Calculated properties

Compound  Symmetry  System  Theory  Remark  E_vac − E_CBM [eV]
Na3Bi  #165  (10-11) face, thickness t = 10.3 Å  PBEsol  -  3.17
KAuC2  #123  (110) face, thickness t = 14.9 Å  HSE06  -  2.75
Na2CrO4  #121  (100) face, thickness t = 13.8 Å  HSE06  -  3.46
SrZnO2  #62  (100) face, thickness t = 11.6 Å  LDA  doubtful: the cells may differ in a second way, such as a distortion that only some of them made, so their differences needn't come from the stated change  3.73
GaAl4N2P3  I-4m2  (100) surface, 5.4 Å film  HSE06  -  4.60
NiSnO3  #148  (10-11) face, thickness t = 8.6 Å  HSE06  -  4.97
CaGeO3  C2/c  (001) surface, 10.7 Å film  r2SCAN  -  2.51
K2PdF4  C2/m  (110) surface, 10.0 Å film  PBEsol  -  2.62